{"compound": "non-crystalline In–Ga–Zn oxide with [In]:[Ga]:[Zn] = 10:1:1", "system": "O atom (bonded to 3 In and 1 Ga; 2.38 Å from the defect) at an O vacancy holding two H (charge +2; as one H on metal and a hydroxyl; the missing O was bonded to 2 In and 1 Ga; nearest metals Ga at 1.8 Å, In at 2.0 Å, In at 2.3 Å, In at 3.2 Å and In at 3.5 Å)", "method": "HSE06 on r2SCAN geometries", "remark": "such values missed their lab check; a learned potential made the glass; the sign means little, as η is near 1", "oxygen-17 quadrupolar coupling C_Q [MHz]": 2.98}
{"compound": "amorphous gallium zinc oxide with an atomic Ga:Zn ratio of 2:1", "system": "O atom (bonded to 2 Ga and 1 Zn; 3.40 Å from the defect) at interstitial H (charge +1; as a hydroxyl; nearest metals Zn at 2.4 Å, Ga at 2.4 Å, Ga at 2.6 Å, Zn at 2.6 Å and Ga at 2.8 Å)", "method": "LAK on r2SCAN geometries", "remark": "such values missed their lab check; a learned potential made the glass; includes a lasting rearrangement of the glass", "oxygen-17 quadrupolar coupling C_Q [MHz]": 4.64}
{"compound": "non-crystalline In–Ga–Zn oxide with [In]:[Ga]:[Zn] = 1:3:2", "system": "O atom (bonded to 1 In and 2 Ga at 1.83 to 2.12 Å), defect-free, quenched sample 8", "method": "LAK on r2SCAN geometries", "remark": "such values missed their lab check; a learned potential made the glass", "oxygen-17 quadrupolar coupling C_Q [MHz]": 4.56}
{"compound": "amorphous Ga-Zn oxide (Ga:Zn = 1:2)", "system": "O atom (bonded to 1 Ga and 2 Zn; 1.60 Å from the defect) at interstitial H (charge +1; as a hydroxyl; nearest metals Zn at 2.2 Å, Ga at 2.5 Å, Zn at 2.5 Å, Zn at 2.9 Å and Ga at 3.0 Å)", "method": "LAK on r2SCAN geometries", "remark": "such values missed their lab check; a learned potential made the glass", "oxygen-17 quadrupolar coupling C_Q [MHz]": 3.06}
{"compound": "amorphous InGaZnO4 (cooled at 3 K/ps)", "system": "O atom (bonded to 2 In, 1 Ga and 1 Zn; 2.70 Å from the defect) at an O vacancy with one H 2.4 Å away (charge -1; as H on metal; the missing O was bonded to 2 Ga and 1 Zn; the metals nearest to the vacant site are Zn at 1.4 Å, Ga at 1.4 Å, Ga at 2.0 Å, Zn at 3.4 Å and Zn at 3.7 Å)", "method": "LAK on r2SCAN geometries", "remark": "such values missed their lab check; a learned potential made the glass; it may ionize in a larger cell; metals trap two of the electrons, and in HSE06 such forms are almost never as stable as charge +1", "oxygen-17 quadrupolar coupling C_Q [MHz]": 2.39}
{"compound": "amorphous indium zinc oxide with an atomic In:Zn ratio of 5:1", "system": "O atom (bonded to 3 In and 1 Zn at 1.89 to 2.23 Å), defect-free, quenched sample 5", "method": "r2SCAN with semicore states", "remark": "such values missed their lab check; a learned potential made the glass", "oxygen-17 quadrupolar coupling C_Q [MHz]": -1.86}
{"compound": "amorphous indium zinc oxide with an atomic In:Zn ratio of 1:2", "system": "O atom (bonded to 2 In and 2 Zn at 1.94 to 2.23 Å), defect-free, quenched sample 4", "method": "LAK on r2SCAN geometries", "remark": "such values missed their lab check; a learned potential made the glass; the sign means little, as η is near 1", "oxygen-17 quadrupolar coupling C_Q [MHz]": 1.85}
{"compound": "amorphous gallium zinc oxide with an atomic Ga:Zn ratio of 1:1", "system": "O atom (bonded to 1 Ga and 3 Zn; 2.52 Å from the defect) at an O vacancy (charge +2; the missing O was bonded to 1 Ga and 3 Zn; nearest metals Ga at 2.1 Å, Zn at 2.2 Å, Zn at 2.3 Å, Zn at 2.4 Å and Zn at 3.7 Å)", "method": "HSE06 on r2SCAN geometries", "remark": "such values missed their lab check; a learned potential made the glass", "oxygen-17 quadrupolar coupling C_Q [MHz]": 2.22}